Simulation summary

crystal	space group	system	functional	remark	result
bare Ir(111)	-	band of the bend of IrH bonded to 9 Ir (the lower in wavenumber of 2 such; one mode per cell) at the reacting site before the step Br* + H* → HBr (earlier: HBr dissociates at a bond to H), 1.0 nm² cell	r²SCAN+rVV10	such values missed their lab check in r2SCAN+rVV10	harmonic wavenumber 422 cm-1; harmonic wavenumber with D in place of H 300 cm-1
H–Si(110) (one Si–H bond per top-layer atom)	-	N atom (in F2HN, which has no bond to the surface; bonded to H and 2 F; donating an H bond to F) of reacted NF3 (split into F2HN (with H from the slab, with no bond to the surface) and F (on Si)), 0.80 nm⁻² coverage	r²SCAN ΔSCF on r²SCAN+rVV10 geometries	other products may be lower; less sure, as electrons probably drifted into a level that the hole pulls down; a charge-transfer final state, so the main line may lie higher	core-level N 1s binding energy (from the vacuum level of the adsorbate-free surface, calibrated to one measured line) 408.14 eV
non-crystalline In-Zn oxide of metal composition In:Zn = 2:1	-	O atom (bonded to 5 In; to 4 In without the defect; 3.37 Å from the defect) at interstitial H (charge +1; as a hydroxyl; nearest metals In at 2.6 Å, In at 2.7 Å, In at 3.0 Å, In at 3.1 Å and In at 3.1 Å)	HSE06 on r²SCAN geometries	such values missed their lab check; a learned potential made the glass; includes a lasting rearrangement of the glass	quadrupole coupling C_Q of ¹⁷O 1.24 MHz
wurtzite AlN	P6₃mc, No. 186	substitutional iridium on the aluminum site, charge +1, spin 1/2, about C1 symmetry, nucleus: N with 3 Al at 1.87 to 1.92 Å and 1 Ir at 1.99 Å, 1.99 Å from the atom with the most spin	HSE06 hybrid DFT	-	net p spin on the atom (in its PAW sphere) 0.064 electrons
reaction RhF6* → RhF5* + F* on Si-terminated MnP-type RhSi(011) (axes b < a < c) precovered with 7.6 CH3 per nm²	-	1.58 nm² surface supercell	optB88-vdW//rev-vdW-DF2	the same calculation in rev-vdW-DF2 missed its lab check on clean surfaces' barriers; the layer rearranges into a higher form than its reference, and a lower one may exist; the search may have missed a lower arrangement of the layer	activation barrier from the adsorbed reactant 0.28 eV; energy of the transition state less that on the clean surface, both relative to the gas 1.71 eV
IrAl	Pm-3m	I trapped at a vacancy of Al, I next to 8 Ir and 6 Al	r2SCAN meta-GGA	the real crystal is probably full of vacancies, unlike this ideal one	vibrational energy ħω of I in the fixed host (lowest of three modes) 16 meV; vibrational energy ħω of I in the fixed host (middle of three modes) 16 meV; vibrational energy ħω of I in the fixed host (highest of three modes) 21 meV
corundum (Al₂O₃)	-	magnesium–germanium defect pair (Mg_Al–Ge_Al), charge -1, spin 1/2, about C3 symmetry, nucleus: O with 2 Al at 1.83 to 1.84 Å, 1 Ge at 2.02 Å and 1 Mg at 2.11 Å, 2.02 Å from the atom with the most spin, mean of 3 alike	r²SCAN on HSE06 geometries	this charge is never the stable one; in a test radical the isotropic part was over 25% off the all-electron value	isotropic ¹⁷O hyperfine coupling a -55.9 MHz; axial ¹⁷O hyperfine coupling b (A∥ = a + 2b) -9.57 MHz
NH₂/OH/NH-terminated a-Si₂N₂O (1.7, 3.4 and 3.4 groups/nm², respectively)	-	etch step (*N)(*O)2Si(NH2) + H2O(g) → (*O)2Si(NH2)(OH) + *NH (H2O breaking the Si-N back bond), attack on the 1.72 Å bond of the Si with pre-reaction bonds to O (1.63, 1.64 Å) and N (1.71, 1.72 Å), in a cell of 1.18 nm²	r²SCAN+rVV10	its edge-sharing tetrahedra may be unusually reactive; one patch of a glass that a learned potential made; one site of one small amorphous model; the surface is metastable, as it has a lower form	change in the cell's outward dipole (with the products adsorbed, from the surface before the step) 0.29 e Å
2H-WS₂	P6₃/mmc, No. 194	vacancy–carbon defect pair (V_W–C_S), 2H polytype, at the measured lattice, charge 0, C1 symmetry, local vibrational mode: the 5th highest of 6, mostly of atoms other than the defect's C, in a phonon gap	r2SCAN meta-GGA	-	share of the mode's kinetic energy (on a nearby S, the lower in share of 2 such) 0.02
wurtzite GaN with 33.3% Lu on the cation sublattice	-	(0001) epitaxial film, biaxial strain of 0%, alloy modelled by one Ga₃₂Lu₁₆N₄₈ SQS, spatially uniform P reversal passing through hexagonal BN-like layers	DFT-LDA	the same calculation in r2SCAN+rVV10 missed its lab check; real films switch at far lower fields	intrinsic coercive field from the path's steepest slope (forward) 27.8 MV/cm; intrinsic coercive field from the path's steepest slope (backward) 27.9 MV/cm
bare Pt(111)	-	O atom (bonded to 3 Pt of the surface) of the adsorbed product of the step OH* → O* + H* (earlier: OH is adsorbed alone), coverage 0.94 per nm²	r²SCAN ΔSCF on r²SCAN+rVV10 geometries	the program warned about the relaxation's electronic state; the product may have lower forms	core-level O 1s binding energy (from the Fermi level, calibrated to one measured line) 529.90 eV
single Cr adatom on 1L-WSe₂	-	-	r²SCAN+rVV10	-	distance to the nearest Se atom (at its lowest site) 2.64 Å; height above the clean surface's outermost atom (at its lowest site) 1.81 Å; Bader charge (at its lowest site) 0.47 e; magnitude of its Hirshfeld spin moment (at its lowest site) 4.99 μB
NiAl deposition by thermal ALD with successive exposures of aluminum-terminated NiAl(100) to Ni[MeC(NMe)2]2, AlI₃ and H₂	-	doses: 10 Pa for 2 s then 100 Pa for 10 s then 100 Pa for 10 s, with 5 s purges, Me-amd: N,N'-dimethylacetamidinate	a mean-field microkinetic model on RPBE//rev-vdW-DF2 (worse than guessing on published processes)	this model missed its lab check; growth from the precursor alone may be false; the precursor already loosens a ligand as it lands; the model has no sink for the precursor's carbon, so any that stays limits growth; unlimited, CVD-like growth from an endless supply of gas, off the film's composition, with solid C favoured; not yet steady	net Al growth per cycle (200 °C) 0.00 atoms/nm²; net Ni growth per cycle (200 °C) 760 atoms/nm²
bare tetragonal SrTiO3(001), SrO-ended	-	ordered monolayer of the phosphonic acid C10H6F17O3P (R-PO(OH)2 → RPO3H* + H*, R = 1H,1H,2H,2H-perfluorodecyl, H* on a surface anion), packing density 2.2 molecules/nm², 2 per supercell	BEEF-vdW on rev-vdW-DF2 geometries	not checked against measurements; protons moved, so the layer isn't quite the equation's product; includes a rearrangement of the surface	reaction energy per molecule (from the uncoated surface and the gas, negative if favourable) -4.00 eV
amorphous In-Ga-Zn oxide (In:Ga:Zn = 1:3:2)	-	O atom (bonded to 2 Ga and 1 Zn at 1.85 to 2.19 Å), defect-free, quenched sample 8	LAK on r²SCAN geometries	such values missed their lab check; a learned potential made the glass	quadrupole coupling C_Q of ¹⁷O -3.13 MHz
the aqueous cleavage of the Si-N bond of Si(NHSiH3)2(OH)-NHSiH3 (a cluster model of silicon nitride) by H2O2 (keeping its O-O bond)	-	3 further explicit waters, etchant at 1 mol/L, associative path	ωB97M-V/C-PCM//B3LYP-D4	this method missed its lab check; ωB97M-V's Si-N barriers are far below those from measured etch rates	Gibbs energy barrier at 25 °C (largest rise from the reactants or any minimum reached first) 96.5 kJ/mol; log10 of the Eyring rate per bond in s⁻¹ (25 °C, 1 mol/L of etchant) -4.1
hydroxylated m-HfO₂(1̄11) (2.3 terminal OH and 2.3 μ-OH per nm²)	-	band of the bend of OH bonded to Ga and Hf (mixed with the rock of CH3 bonded to C; the higher in wavenumber of 2 such; one mode per cell) at the reacting site after the step O-H* + GaEt3 → O-GaEt2* + C2H6, 1.3 nm² supercell	rev-vdW-DF2	such values missed their lab check in r2SCAN+rVV10; the product may have lower forms	harmonic wavenumber 928 cm-1
a-SiO₂/a-InGaZnO₄ stack	-	In atom (bonded to 6 O at 2.03 to 2.27 Å; bonded to the added O; 4.6 Å into the amorphous InGaZnO4 from the interface) at interstitial O (charge -2; 3.6 Å into the amorphous InGaZnO4 from the interface) in a stack	r²SCAN ΔSCF on HSE06 geometries	atoms' shifts narrowly missed their lab check; one small model of the interface; includes a wider rearrangement of the stack	core-level In 3d binding-energy shift (relative to the mean line inside the amorphous InGaZnO4 without the defect) -1.01 eV
P substituting for Si at the Σ9 (221)[1-10] symmetric tilt grain boundary in fluorite CoSi2	-	0.79 solute atoms per nm²	RPBE	not checked against measurements	segregation energy from the same sort of site in bulk CoSi2 (negative if bound) (most stable site) -0.34 eV
h-BN	P6₃/mmc, No. 194	vacancy–nitrogen defect pair (V_B–N_B), at the measured lattice, charge +2, C2v symmetry, atom: one of the defect's two N, with 2 N as neighbours	r2SCAN meta-GGA	the defect's name may not fit its relaxed structure	bond angle N-N-N 118 degrees
hexagonal La₂O₃	-	nitrogen–nitrogen defect pair (N_O–N_O), charge +2, at a 6-fold site of O and a 4-fold site of O, Cs symmetry, atom: the other of the defect's two N, with 1 N and 6 La as neighbours	r2SCAN meta-GGA	-	on-site force constant (stiffest axis, with all other atoms held) 58.5 eV/Å²; on-site force constant (middle axis, with all other atoms held) 4.76 eV/Å²; on-site force constant (softest axis, with all other atoms held) 2.62 eV/Å²
the reaction (MeCp)* → cyclo[C(CH2)CHCHCHCH]* + H* on Si-terminated HfSi(210) (axes b < c < a)	-	-	rev-vdW-DF2	this method missed its lab check	activation barrier from the adsorbed reactant 1.03 eV
reaction MoCp(CO)2(NO)* → Mo(CO)2(NO)* + (Cp)* on Mo(321) precovered with 10.8 H per nm²	-	1.67 nm² surface supercell	harmonic transition-state theory on RPBE//rev-vdW-DF2	the barrier may be far too high, as the path may not begin at the reactant's lowest pose; only an estimate, as no saddle converged; may be too fast, as any rise to the separated fragments isn't counted	log10 of the reaction probability per collision from the gas (300 °C, if the layer doesn't block it) -17.7
Si₂H₆* → SiH₃SiH₂* + H* step on Co/Si-terminated CoSi(100) carrying 2.6 preadsorbed acetylacetonate (acac) ligands per nm²	-	1.56 nm² cell, acac: acetylacetonate	rev-vdW-DF2	-	Si-H distance in the transition state (breaking bond) 2.62 Å; magnitude of the transition state's imaginary frequency (rigid slab) 457 cm-1; net Bader charge on the adsorbate in the transition state -0.32 e; zero-point correction to the forward barrier -0.02 eV
luzonite-type Ga₀.₇₅Al₀.₂₅As	-	substitutional fluorine on the arsenic site, ordered alloy	DD-RSH-CAM	-	highest stable charge 2 e; lowest stable charge -2 e
homogeneous gas-phase protolytic reaction between SiF(NH₂)₃ and NH₃ producing Si(NH₂)₄ and HF	-	-	PBE0-D3(BJ)//ωB97X-D3(BJ)	the same calculation in ωB97M-V missed its lab check on activation energies; the saddle lies below the separated products; part of the path wasn't followed, so the barrier may be higher	activation enthalpy at 298 K (from separated reactants, singlet path) 85.2 kJ/mol
Rh	Fm3̄m, No. 225	Mn-O pair (Mn on Rh's site and interstitial O), 108-atom host supercell	r2SCAN meta-GGA	not checked against measurements	binding energy (of the most stable configuration found, positive if they attract) 0.611 eV
HfSiO4	I41/amd	P on Si's site next to P on Si's site, charge 0, atom: O with 1 P at 1.55 Å and 2 Hf at 2.22 to 2.34 Å, 1.5 Å from the defect	r2SCAN meta-GGA	-	Bader charge of O (ground state) -1.49 e; change in the Bader charge of O (from the perfect crystal) -0.01 e
ordered Hf₀.₅Zr₀.₅O₂	P1̄, No. 2	substitutional lead on the zirconium site, ordered alloy	HSE06 hybrid DFT	a further charge may be stable	highest stable charge 0.00 e; lowest stable charge -2 e
the gas-phase abstraction B(CH3)3 + NH2 → B(CH2)(CH3)2 + NH3	-	-	transition-state theory with Eckart tunneling on r²SCAN-D4//ωB97X-D3(BJ)	-	log10 of the rate constant in cm³ molecule⁻¹ s⁻¹ (100 °C, high-pressure limit) -13.2; log10 of the rate constant in cm³ molecule⁻¹ s⁻¹ (200 °C, high-pressure limit) -13.1; log10 of the rate constant in cm³ molecule⁻¹ s⁻¹ (300 °C, high-pressure limit) -13.0; log10 of the rate constant in cm³ molecule⁻¹ s⁻¹ (400 °C, high-pressure limit) -12.8
reaction Si2Cl6* → 2 SiCl3* on Si-terminated tetragonal MoSi2(112) precovered with 2.4 (CH3)3CN per nm²	-	1.65 nm² surface supercell	RPBE//rev-vdW-DF2	only an estimate, as no saddle converged; the reactant is unbound in this method, so this means little	activation barrier from the adsorbed reactant 2.33 eV
β-Si₃N₄	-	vacancy–titanium defect pair (V_N–Ti_Si), ground-state structure at each charge state q	HSE06 hybrid DFT	not checked against measurements	relaxation volume (charge 0) 1.3 Å³